Calculated properties

| Compound | Symmetry | System | Theory | Remark | Result |
|---|---|---|---|---|---|
| Ga3AlN3Sb | Cm, #8 | (001) biaxial strain, ε = -2.4% | HSE06 | - | volume 14.2 Å³ per atom |
| PtS | P42/mmc, #131 | (110) biaxial strain, ε = -0.8% | GFN1-xTB (tight binding) | doubtful: it relaxed to a cell whose proportions differ from the given one's by over 8% | lowest zone-centre optic mode frequency (negative when imaginary) 76.09 1/cm |
| Na4SeS | P4/mmm, #123 | - | r²SCAN | - | volume 24.2 Å³ per atom |
| NbHf2SiC4 | P3m1, #156 | at the lattice parameters of NbTi2SiC4 | PBEsol | - | lowest zone-centre optic mode frequency (negative when imaginary) 28.14 1/cm |